formula & case & method & remark & result \\
\hline
β-Si3N4(0001) with 6.0 NH2 and 6.0 NH per nm² & surface N atom (bonded to 2 H and Si, and to Br of the adsorbate; donating an H bond to N; level with the adsorbate-free surface's top heavy atom) beside intact adsorbed Br2, coverage 0.67 per nm² & r2SCAN+rVV10 & - & N-H bond distance 1.02 Å; N-Si bond distance 1.80 Å; d(N–Br_ads) 2.31 Å; H···N distance of the donated hydrogen bond 2.08 Å \\
(101) surface of α-cristobalite SiO2 with a single-silanol density of 4.9 nm⁻² & N atom (in C6H19GaN3; bonded to H, 2 C and Ga; donating an H bond to O) of reacted Ga(NMe2)3 (turned into C6H19GaN3 (with H from the slab, on O)), coverage 0.61 per nm² & r2SCAN+rVV10 & other products may be lower & N-H bond distance 1.02 Å; N-C bond distance 1.48 Å; N-Ga bond distance 2.07 Å; H···O distance of the donated hydrogen bond 2.13 Å; Δz above the uppermost heavy atom of the adsorbate-free surface 1.2 Å \\